First-principles data

HSE run on Cs2SnF6 (Fm-3m) finished: calculated lowest direct bandgap = 8.16 eV
HSE run on AcTaO4 (C2/c) finished: calculated lowest direct bandgap = 6.09 eV